Simulation summary

At the r²SCAN+rVV10 level, a surface Si atom (bonded to Si and 2 Ge, and to Cl of the adsorbate; 0.6 Å below the adsorbate-free surface's top heavy atom) beside intact adsorbed Si2Cl6 on clean, dimerized Si$_{0.5}$Ge$_{0.5}$(100) with p(2x2) dimer buckling (θ = 0.82 nm⁻²) (remark: one random arrangement of the alloy; at best metastable, as a reacted form is lower) shows a r(Si-Si) of 2.35 Å, a min. Si-Ge bond distance of 2.39 Å, a length of the longest silicon–germanium bond of 2.51 Å and a Si–Cl bond length to the adsorbate of 2.26 Å.